First-principles data

compound	case	functional	remark	smallest bond length d(Si–Si) [Å]	max. Si-Si bond distance [Å]	length of the Si-S bond to the adsorbed species [Å]
bare (100)-oriented silicon surface with asymmetric dimers in a primitive (2×2) pattern	surface Si atom (bonded to 3 Si, and to S of the adsorbate; 0.5 Å below the adsorbate-free surface's top heavy atom) beside intact adsorbed EtSH, adsorbed at an areal density of 0.85/nm²	r2SCAN+rVV10	at best metastable, as a reacted form is lower	2.36	2.41	2.31